* wurtzite beryllium oxide, complex of a Be-site vacancy and a Be-site vacancy (VBe–VBe): HSE06 hybrid DFT (remark: v_Be–v_Be can rearrange into a lower defect) total magnetic moment in charge state 0 2 μB, total magnetic moment in charge state -2 2 μB